Computed values

According to DFT (r2SCAN), diffusion of O-site S via O vacancies in HfO2 (space group Pca21) (path: the lowest for long-range travel along one line, charge 0) (remark: a rival form or path lies close; not checked against measurements) has an E_m(ΔV/V_0 = +1.5%, hydrostatic strain) of 2.587 eV, an activation energy for migration under -2% biaxial strain in the (001) plane of 3.016 eV, an activation energy for migration under +2% biaxial strain in the (001) plane of 2.593 eV, an activation energy for migration with uniaxial stress along [100] giving -1% strain of 2.836 eV and an activation energy for migration with uniaxial stress along [100] giving +1% strain of 2.817 eV.